With vdW-DF-cx, we obtain for MgHg2ZnS4 (R3m) a theoretical band gap Eg of 0.52 eV.
Calculations on ZrMoC2 (R3m) with BLYP yield a theoretical band gap Eg of 0.00 eV.
With GAM, we obtain for Cu2CaGeTe4 (I-42m) ((100) in-plane biaxial strain of -2.4%) a theoretical band gap Eg of 0.61 eV.
With evGW@r2SCAN, we obtain for RhBiSe (P213) (on the lattice of RhSbSe) a theoretical band gap Eg of 1.04 eV.
Calculations on CoAuSn (I4/mmm) with DFT (PBEsol) yield a theoretical band gap Eg of 0.00 eV.
With hybrid DFT (HSE06), we obtain for CaLa2InS (P4/mmm) a theoretical band gap Eg of 0.00 eV.
Calculations on c-BN (+4.5% shear deformation between [110] and [001]) with revM11 yield a theoretical band gap Eg of 11.22 eV. Experimentally, unstrained BN (cubic, F-43m) has a band gap of 6.4 eV.
Calculations on ordered HgSe0.2Te0.8 (R3m) with rev-vdW-DF2 yield a theoretical band gap Eg of 0.00 eV.